At the r²SCAN+rVV10 level, SrYAuTe2S [No. 63] shows an energy above hull (E_hull) of 98 meV per atom, an atomization energy per atom of 4.54 eV atom⁻¹, a ρ of 6.73 g cm⁻³ and a formation energy E_f calculated with spin–orbit coupling (SOC) of -1.497 eV atom⁻¹.
According to r²SCAN+U, KNiP3O9 [No. 146] has a site-resolved magnetic moment (Ni) of 1.75 μ_B.